Simulation summary

| Compound | Case | Functional | Remark | Result |
|---|---|---|---|---|
| perovskite CaTiO₃ with 6 Ca replaced by Pb in a supercell of 8 formula units | one quasi-random cell, stress-free, space group Pmm2 | r2SCAN+rVV10 | not checked against measurements; functionals give different forms of the perovskite cell | effective CN of Ca atoms 7.8; maximum calcium offset with respect to its site in the ideal structure 0.65 Å; average bond length dav of Ti 1.899 Å; smallest nearest-neighbor distance around Ti 1.757 Å; effective CN of Ti atoms 4.7; maximum titanium offset with respect to its site in the ideal structure 0.42 Å |
| polar o-ZrO₂ with 6.25% of the cations replaced by Ca and 3.12% of the O sites left vacant as compensation | (001) film at 0% biaxial strain, one quasi-random Zr30Ca2O62 cell | r2SCAN+rVV10 | the polar phase is strongly distorted | average effective coordination number of Ca 6.9; average first-shell bond length of Ca 2.374 Å; average effective coordination number of Zr 6.6; average first-shell bond length of Zr 2.144 Å; average effective coordination number of O 3.4; average first-shell bond length of O 2.151 Å |
| polar orthorhombic (Pca21) Hf0.5Zr0.5O2 with Ca on 6.25% of the cation sites and compensating vacancies on 3.12% of the O sites | clamped to the polar phase's (111) plane at 0% biaxial strain, in its own lowest orientation, one quasi-random Hf15Zr15Ca2O62 cell | r2SCAN+rVV10 | - | average effective coordination number of Ca 5.9; average first-shell bond length of Ca 2.309 Å; average effective coordination number of Hf 6.6; average first-shell bond length of Hf 2.125 Å; average effective coordination number of Zr 6.5; average first-shell bond length of Zr 2.139 Å |